First-principles data

crystal; system; functional; remark; largest free energy barrier at 25 °C measured from the reactants or any preceding minimum [kJ/mol]; log10(k_Eyring/s⁻¹) per bond at 25 °C with 1 mol/L etchant
the aqueous cleavage of the In-N bond of [In(OH)3-NH2]⁻ (a cluster model of InN in an alkali) by F⁻; 3 further explicit waters, etchant at 1 mol/L, a path on which the metal first binds the new group; r2SCAN-D4/SMD//B3LYP-D4; "this method missed its lab check; continuum solvation is poor at so high a charge; the metal has fewer neighbors than in many solids, so may react far more easily than its film; the metal may hold too few waters; ωB97M-V's barriers on metals are below measured ones"; 27.2; 8.0
reaction of Si(OH)₃-OH with HF in water that breaks the Si-O bond; 3 extra explicit H2O, [etchant] = 1 M, associative pathway; LC-ωPBE-D3(BJ)/SMD//B3LYP-D4; this method missed its lab check; 68.7; 0.8